| Formula | Symmetry | Case | Functional | Remark | Result |
|---|---|---|---|---|---|
| LuPb | I41/amd | on the lattice of UPb | PBEsol+SOC | - | D(E) averaged from about 0.2 eV below to about 0.2 eV above EF 0.340 states/eV per atom |
| TaRhCoZn | F-43m | - | TM | - | D(E) averaged from about 0.2 eV below to about 0.2 eV above EF 0.402 states/eV per atom; avg. Fermi velocity vF 3.010 10⁵ m/s; degree of spin polarisation around EF 91.69 %; maximum spin magnetic moment on a single atom 0.954 μ_B |
| Ta2Co2SiGe | Pm | on the lattice of Ta2Pt2SiGe | hybrid DFT (HSE06) | - | D(E) averaged from about 0.2 eV below to about 0.2 eV above EF 0.559 states/eV per atom |
| Hf6InGaN | F-43m | - | DFT (PBEsol) | - | D(E) averaged from about 0.2 eV below to about 0.2 eV above EF 0.881 states/eV per atom |
| Sc2Zn5Pb | Amm2 | - | DFT (r2SCAN) | doubtful: the average over energy may be far from the value at the Fermi level itself, and can even change the other way | D(E) averaged from about 0.2 eV below to about 0.2 eV above EF 0.408 states/eV per atom |
| WPt2Co | Cmcm | - | hybrid DFT (HSE06) | - | D(E) averaged from about 0.2 eV below to about 0.2 eV above EF 0.412 states/eV per atom; degree of spin polarisation around EF -4.24 %; maximum spin magnetic moment on a single atom 2.300 μ_B |
| Hf3Zr3PtSb2 | P-62m | +2% biaxial strain in the (0001) plane, other dimensions held | MS-B86bl | - | D(E) averaged from about 0.2 eV below to about 0.2 eV above EF 0.563 states/eV per atom; energy difference ΔE with respect to the unstrained lattice 15.81 meV atom⁻¹; average in-plane normal stress (+ tensile, − compressive) 5.709 GPa |
| P3Se4 | R-3m | - | optB86b-vdW | - | D(E) averaged from about 0.2 eV below to about 0.2 eV above EF 0.435 states/eV per atom |
| RhNi2Pt2 | C2/m | - | DFT (PBEsol) | - | D(E) averaged from about 0.2 eV below to about 0.2 eV above EF 1.666 states/eV per atom; degree of spin polarisation around EF -10.49 %; maximum spin magnetic moment on a single atom 0.564 μ_B |
| 1T-molybdenum disulphide | - | at 4 GPa | HSE06+D3(BJ) | - | D(E) averaged from about 0.2 eV below to about 0.2 eV above EF 0.287 states/eV per atom; avg. Fermi velocity vF 5.432 10⁵ m/s |
| β-WB | Cmcm | +2.4% biaxial strain in the (001) plane | HSE03 | - | D(E) averaged from about 0.2 eV below to about 0.2 eV above EF 0.376 states/eV per atom; avg. Fermi velocity vF 7.250 10⁵ m/s; energy difference ΔE with respect to the unstrained lattice 23.83 meV atom⁻¹; average in-plane normal stress (+ tensile, − compressive) 14.60 GPa |
| LiCa2RuO6 | I4/m | +0.8% uniaxial strain along [110] | DFT (r2SCAN) | - | D(E) averaged from about 0.2 eV below to about 0.2 eV above EF 0.318 states/eV per atom; degree of spin polarisation around EF 98.30 %; maximum spin magnetic moment on a single atom 0.628 μ_B; energy difference ΔE with respect to the unstrained lattice 0.249 meV atom⁻¹; longitudinal stress in uniaxial tension (+) or compression (−) 0.904 GPa |